First-principles data

A Zn atom (bonded to 5 O; to 4 O without the defect; 2.38 Å from the defect) at interstitial H (charge -1; as a hydroxyl; nearest metals In at 2.2 Å, Zn at 2.4 Å, Zn at 2.5 Å, In at 2.5 Å and In at 2.9 Å) in amorphous In-Ga-Zn-O (In:Ga:Zn = 5:1:6) was studied in LAK on r2SCAN geometries (remark: such values missed their lab check; a learned potential made the glass; metals trap two of the electrons, and in HSE06 such forms are almost never as stable as charge +1; includes a lasting rearrangement of the glass), where its nuclear quadrupole coupling constant C_Q of ⁶⁷Zn equals 15.7 MHz.

Within ωB97M-V//ωB97X-D3(BJ), gaseous VO(NH2)2 (name: diamidooxovanadium) is found to have a V(3d) character of the attached electron's orbital at the anion's equilibrium geometry of 81 %, a N(2p) character of the attached electron's orbital at the anion's equilibrium geometry of 8 % and a root-mean-square (RMS) radius of the orbital occupied by the extra electron in the geometry-optimized anion of 1.2 angstrom.

Within HSE06, an Y_Ga center in GaAs (charge state q = 0) (remark: from a small supercell, whose images affect the defect strongly) is found to have a diagonal element of the isotropic on-site force-constant matrix of Y of 10.4 eV/Å².

oxygen-deficient tetragonal Hf0.25Zr0.75O2 (P42/nmc), 4.69% of O sites vacant with no charge compensation (relaxed lattice parameters and positions (zero stress), one Zr24Hf8O61 SQS, no configurational averaging) was studied in HSE06 on r2SCAN+rVV10 geometries (remark: the same calculation in r2SCAN+rVV10 missed its lab check), where its ΔE vs. Pca2_1 equals 30.1 meV per formula unit.

Within ωB97M-V//ωB97X-D3(BJ), the homogeneous gas-phase reaction of MoO2I2 with SiH3N(CH3)2 producing MoO2(N(CH3)2)I with release of SiH3I (remark: not checked against measurements) is found to have an activation enthalpy ΔH‡ at 298 K for the singlet pathway from isolated reactants of 34.6 kJ mol⁻¹.

A Si_N-H_i pair in β-Si3N4 (most favourable atomic arrangement for each defect charge) was studied in HSE06 (remark: the pair may not be bound; its two charges lie on unlike sites or axes; not checked against measurements), where its defect level E(+2/0) − Ev, hydrostatic strain with ΔV/V₀ = -1.5% equals 1.737 eV, its defect level E(+2/0) − Ev, hydrostatic strain with ΔV/V₀ = +1.5% equals 1.807 eV, its ε(+2/0) − E_VBM at -2% biaxial (001) strain equals 1.390 eV, its ε(+2/0) − E_VBM at +2% biaxial (001) strain equals 2.194 eV, its CTL (+2/0) from the valence band edge at -1% strain, [100] uniaxial loading, most favourable orientation equals 1.648 eV and its CTL (+2/0) from the valence band edge at +1% strain, [100] uniaxial loading, most favourable orientation equals 1.776 eV.

Within ωB97X-D3(BJ), the IrF6 + BCl3 → IrClF5 + BCl2F TS (ligand exchange, gas phase) (quartet path, step 2 of 2) is found to have a r_Ir–F (bond cleaved in the reaction) of 2.29 angstrom, a Mayer bond order for the iridium–fluorine bond that undergoes cleavage in the reaction of 0.20, a r_B–Cl (bond cleaved in the reaction) of 3.36 angstrom, a Mayer bond order for the boron–chlorine bond that undergoes cleavage in the reaction of 0.00, a r_Ir–Cl (bond formed during the reaction) of 3.13 angstrom and a Mayer bond order (MBO) of the Ir–Cl bond created during the reaction of 0.24.

Within CCSD(T)//ωB97X-D3(BJ), dissociative electron ionisation of an isolated GeOBr molecule giving neutral GeBr, O⁺ and 2 outgoing electrons (remark: not checked against measurements) is found to have a minimum energy thermochemically required for the reaction at 0 K of 17.62 eV.

Within r2SCAN + transition-state theory with r2SCAN vibrations, the Zr adatom on Al-terminated D023 Al3Zr(110) (bulk-truncated surface, most stable termination) (remark: this method missed its lab check on pure metals' adatoms; its lowest form is Zr on Al's site plus Al adatom; a lower path may exist; uses lower magnetic states in which it wasn't relaxed) is found to have a log10 of the in-plane defect diffusivity perpendicular to [-110] in cm²/s at 300 °C of -14.6, a log₁₀ δD (surface mass transport, cm³/s, 100 °C, across [-110], stoichiometric) of -49.9, a log₁₀ δD (surface mass transport, cm³/s, 300 °C, across [-110], stoichiometric) of -35.6 and a log₁₀ δD (surface mass transport, cm³/s, 400 °C, across [-110], stoichiometric) of -31.6.

a bilayer of α-In2Se3-type Ga2S3 (fourfold side down) on α-In2Se3-type Ga2S3 (fourfold side up) in AcBbA AcCbA stacking (sites lettered from the bottom, anions in capitals) was studied in optB86b-vdW (remark: not checked against measurements; sensitive to the choice of valence shells), where its energy relative to AcBbA BaAcB stacking equals 67.44 meV per unit cell and its van der Waals gap (distance between facing atomic planes) equals 3.755 angstrom.

A C atom (bonded to O and Co, and to O of the surface) of intact adsorbed CoCp(CO)2 on HfO2(-111) (monoclinic, hydroxylated, 2.3 terminal OH nm⁻² + 2.3 bridging OH nm⁻²) (surface concentration Γ = 0.76 nm⁻²) was studied in HSE06 ΔSCF on r2SCAN+rVV10 geometries (remark: its lab check passed, but had no case like this; a bond of the surface opens; less sure, as electrons probably drifted into a level that the hole pulls down), where its C 1s core-level binding energy (CLBE, from the surface's pre-adsorption vacuum level, aligned to one measured peak) equals 292.62 eV.

The initial uptake of (tert-butyl)phosphine with no inhibitor on bare Si0.5Ge0.5(100), with buckled dimers (p(2×2)) versus amorphous SiO2 with 4.1 OH per nm² (precursor at 10 Pa) was studied in transition-state theory on optB88-vdW//r2SCAN+rVV10 (no better than guessing on published processes) (remark: r2SCAN+rVV10 missed its lab check on sticking probabilities; first steps on ideal surfaces, not a film's selectivity; one patch of a glass that a learned potential made; the limits are for a further step that takes 1 s or no time; the slab has a lower form; this approach missed its lab check on selectivity; uptake on SiO2 may be too low; uptake on bare SiGe may be too low), where its lower bound on log10 of the ratio of the uptake rate on bare SiGe to that on SiO2 at 400 °C equals 12.3, its lower bound on log10 of the ratio of the uptake rate on bare SiGe to that on SiO2 at 500 °C equals 9.2, its lower bound on log10 of the ratio of the uptake rate on bare SiGe to that on SiO2 at 600 °C equals 7.7, its upper limit of log10(uptake rate on bare SiGe / uptake rate on SiO2) at 400 °C equals 18.5, its upper limit of log10(uptake rate on bare SiGe / uptake rate on SiO2) at 500 °C equals 16.5 and its upper limit of log10(uptake rate on bare SiGe / uptake rate on SiO2) at 600 °C equals 14.8.

Within CCSD(T)//ωB97X-D3(BJ), the loss of one Au atom from Au(CO) to give CO in the gas phase (remark: not checked against measurements) is found to have a BDE(0 K) of 0.54 eV.

The band of the Mo-Cl stretch of Cl bonded to Mo (one mode per cell) at the reacting site after the step O-MoCl4* + H2O + H2O → O-MoCl3(OH)* + HCl + H2O (earlier: MoCl5 binds at O-H and loses Cl as HCl) on SiO2(101) (α-cristobalite, 4.9 single silanols/nm²) (cell covering 1.6 square nanometres) was studied in r2SCAN+rVV10 (remark: the product may have lower forms), where its mean internuclear distance r of the bonds taking part in the stretch equals 2.259 angstrom and its longitudinal interatomic force constant (Cartesian IFC) of the bond equals 14.2 eV/Å².

gaseous MoOCl was studied in PBE0-D3(BJ), where its energy of the broken-symmetry doublet relative to the quartet equals 48.6 kJ/mol.

P-substituted 4H-SiC (P63mc, 6.25% of Si atoms replaced, dopant density 3.0×10²¹ cm⁻³) (charge-neutral periodic doping, quasicubic site bonded to 4 carbon atoms, cell fixed to the undoped r2SCAN lattice, dopant site symmetry 3m, no spin-orbit interaction) was studied in LAK on r2SCAN geometries (remark: not checked against measurements; another form is close in energy, and other methods may prefer it), where its number of free electrons per dopant atom equals 1.

Within a collision-limit estimate on PBE0-D3(BJ), the gas-phase reaction Sn(NCO)4 → Sn(NCO)3 + NCO (remark: not checked against measurements) is found to have a log10 of an upper bound on the high-pressure rate constant in s⁻¹ at 200 °C of -19.4, a log10 of an upper bound on the high-pressure rate constant in s⁻¹ at 300 °C of -12.9 and a log10 of an upper bound on the high-pressure rate constant in s⁻¹ at 400 °C of -8.3.

the Au adatom on Al-terminated P21/m AuAl(001) (ideal cut, lowest-energy termination, cell with β = 92°) was studied in r2SCAN + transition-state theory with r2SCAN vibrations (remark: this method missed its lab check on pure metals' adatoms; its lowest form is Al vacancy plus Al adatom plus Au adatom; a lower path may exist; this ideal face wouldn't be stable in equilibrium), where its log10 of the in-plane defect diffusivity perpendicular to [010] in cm²/s at 300 °C equals -11.0, its log₁₀ δD (surface mass transport, cm³/s, 100 °C, across [010], stoichiometric) equals -27.2, its log₁₀ δD (surface mass transport, cm³/s, 300 °C, across [010], stoichiometric) equals -21.2 and its log₁₀ δD (surface mass transport, cm³/s, 400 °C, across [010], stoichiometric) equals -19.5.

A P_Ga center in GaSb (electrically neutral, 1x10^20 defects/cc) was studied in HSE06 (partly with r2SCAN force constants) + T-matrix and Boltzmann transport (remark: the same calculation in r2SCAN missed its lab check; rough, as its electronic state depends on the k-points; the force constants are rough), where its κL at 200 K equals 16.4 W m-1 K-1, its κL at 400 K equals 10.3 W m-1 K-1 and its κL at 600 K equals 7.54 W m-1 K-1.

Within DD-RSH-CAM, Br on O's site in ZnInGaO4 in R3m (on the 3a site with 1 Ga + 3 Zn neighbours at a mean 1.98 Å) is found to have a nearest-neighbour distance dNN of Br (neighbour: Zn), charge +1 of 2.40 angstrom and a Δr(Br) from the lattice site, q = +1 of 0.32 angstrom.

Within r2SCAN+SOC, LaRh3Si2 in P6/mmm (r2SCAN structure) is found to have a Sharvin conductance per unit area through the (0001) plane of 0.670 ×10¹⁵ S/m², a Sharvin conductance per unit area through the (10-10) plane of 0.238 ×10¹⁵ S/m², a Sharvin conductance per unit area through the (11-20) plane of 0.238 ×10¹⁵ S/m² and a Sharvin conductance per unit area through the (10-11) plane of 0.568 ×10¹⁵ S/m².

Within r2SCAN+rVV10//rev-vdW-DF2, the dissociation of adsorbed Ti(CH3)2 into adsorbed Ti(CH2)(CH3) and H on the N/Ti-terminated TiN(100) surface (remark: this method puts whole depositions too far uphill) is found to have a ΔrE for separately adsorbed species of 0.90 eV.

Ca-Mo co-doped Pbcn HfO2 (6.25 cat.% Ca, 6.25 cat.% Mo) (relaxed lattice parameters and positions (zero stress), one Hf28Ca2Mo2O64 SQS, no configurational averaging) was studied in r2SCAN (remark: not checked against measurements), where its ΔE vs. Pca2_1 equals 6.7 meV per formula unit.

a Ga dangling bond (backed by three N) near the interface of Si3N4 on the polar faces of GaN (0.6 Å into the GaN from interface 1, the Ga face, (0001), of GaN against Si3N4, total charge 0, reaction: Ga-H → bare Ga + H on a nearby anion) was studied in HSE06 (remark: one path at one site in one model; not checked against measurements), where its ΔE‡ (forward) equals 1.65 eV, its activation energy for the reverse reaction, Ea,r equals 0.33 eV and its ΔE_rxn equals 1.32 eV.

Within r2SCAN, a substrate-free layer, 1.9 nm thick, parallel to the (10-10) plane of Os in P63/mmc (16-atomic-layer slab, Os termination on both sides, each cut 0.79 Å above the adjacent layer, 300 K, current ∥ [0001]) (remark: not checked against measurements; magnetic here, unlike the bulk, perhaps spuriously; functionals differ widely on its moments) is found to have a ballistic conductance per unit width of 24.3 G₀/nm, a conductance per unit cross-section in the ballistic limit of 0.994 ×10¹⁵ S/m², a ballistic conductance per area normalized to the bulk value of 0.691, a ratio of electrical conductivity to that of the bulk for a common constant relaxation time of 0.484 and a majority-spin ballistic conductance fraction G_maj/(G_maj + G_min) of 52 %.

Within ωB97M-V without VV10//ωB97X-D3(BJ), gaseous In(OSiH3) (name: (siloxo)indium) (remark: not checked against measurements) is found to have a rotationally averaged electronic polarisability in the static limit of 10.9 Å^3.

Within RPBE//rev-vdW-DF2, W(CO)6 on Si-terminated tetragonal WSi2(112) (remark: the same calculation in rev-vdW-DF2 missed its lab check) is found to have an adsorption energy, with more negative values meaning stronger binding of 0.83 eV and a formation energy ΔEf with respect to solid tungsten and gaseous CH4, H2O and H2 of 12.73 eV.

the gas-phase dissociative electron attachment e⁻ + AlBrI2 → AlI2 + Br⁻ was studied in PBE0-D3(BJ)//ωB97X-D3(BJ) (remark: not checked against measurements), where its minimum energy thermochemically required for the reaction at 0 K equals 0.76 eV.

Cu on Si's site in 4H-SiC in P63mc (4H polytype, charge +1, spin 1, on the hexagonal site of Si, about C1 symmetry) was studied in PBEsol on HSE06 geometries, where its total carbon spin population equals 1.41 electrons, its total copper spin population equals 0.41 electrons and its total silicon spin population equals 0.18 electrons.

A V_O-V_O pair in α-quartz GeO2 in P3121 (charge -1, spin 1/2, about C2 symmetry, nucleus: O with 2 Ge at 1.72 to 1.80 Å, 3.78 Å from the atom with the most spin, mean of 2 alike) was studied in PBEsol on HSE06 geometries, where its a_iso(¹⁷O) equals -47.1 MHz, its A_dip(¹⁷O) (A∥ = A_iso + 2A_dip) equals -5.90 MHz, its ¹⁷O quadrupole coupling constant equals -7.14 MHz and its spin-up minus spin-down electron count in the atom's Voronoi cell equals 0.042 electrons.

Within rev-vdW-DF2 on r2SCAN+rVV10 geometries, one In atom on free-standing monolayer 1H-MoSe2 with two Se vacancies, one in each face and as close as they can be (remark: the same calculation in r2SCAN+rVV10 missed its lab check) is found to have an Eb at the lowest-energy site, relative to the free atom (positive = bound) of 2.28 eV and a ΔE at the most stable site, relative to an adatom on the defect-free sheet of -1.21 eV.

Within scalar-relativistic Hartree-Fock, an isolated pair of neutral Mn and Re atoms (lowest electronic state found, relative to the separate atoms) (remark: not checked against measurements; lacks spin-orbit coupling, which matters here) is found to have an interatomic potential at 1.6 Å of 13.36 eV, an interatomic potential at 1.8 Å of 7.366 eV, an interatomic potential at 2 Å of 4.318 eV and an interatomic potential at 2.2 Å of 2.586 eV.